DFT results

## gaseous VO2Cl, name: chlorodioxovanadium
ωB97M-V without VV10//ωB97X-D3(BJ) results
magnitude of the dipole moment: 2.17 D